First-principles data

| crystal | symmetry | case | method | result |
|---|---|---|---|---|
| Ac1 Al5 Pd2 | Immm, no. 71 | (103) slab | the study of adsorption in HSE06 (starting from r2SCAN's structures) | HSE06-calculated chlorine adsorption energy ΔE_Cl -1.911 eV |
| Mg4 Ni1 Pb1 | P4/nbm, no. 125 | (001) slab | the study of adsorption in HSE06 (starting from r2SCAN's structures) | HSE06-calculated chlorine adsorption energy ΔE_Cl -1.68 eV; OH adsorption energy (HSE06) -1.41 eV; HSE06 adsorption energy difference E_ads(Cl) − E_ads(OH) -0.265 eV |
| Ti2Nb2C3N | R-3m | (01-18) surface | the study of adsorption in HSE06 (starting from r2SCAN's structures) | HSE06-calculated chlorine adsorption energy ΔE_Cl -1.116 eV |
| Ag1 Al3 La2 | R-3m, no. 166 | (02-21) slab | the study of adsorption in HSE06 (starting from r2SCAN's structures) | HSE06-calculated chlorine adsorption energy ΔE_Cl -2.58 eV; OH adsorption energy (HSE06) -1.89 eV; HSE06 adsorption energy difference E_ads(Cl) − E_ads(OH) -0.69 eV |